m-ZrO2, Ir-on-Zr substitution (IrZr), N↑ − N↓ equivalent to 1 μB at q = 0 and 0 μB at q = -1 by r²SCAN (remark: the host also self-traps holes; such barriers missed their lab check, and real ones can be far lower) -> nonradiative hole capture barrier in the Marcus approximation, charge state -1 before capture 0.52 eV
Si, substitutional O dopant (OSi), N↑ − N↓ equivalent to 1 μB at q = +1 and 0 μB at q = 0 by DD-r²SCAN (remark: it has rearranged away from the named sites; a lower electronic state was found; other motions may carry the capture; from an extrapolated curve; such barriers missed their lab check, and real ones can be far lower) -> Marcus barrier for conduction-band electron capture by the +1 charge state 0.26 eV
wurtzite AlN (P63mc), interstitial N, net spin 1 μB at charge +2 and 2 μB at charge +1 by r²SCAN (remark: one charge would lose its carrier to a band; from an extrapolated curve; such barriers missed their lab check, and real ones can be far lower) -> nonradiative hole capture barrier in the Marcus approximation, charge state +1 before capture 0.24 eV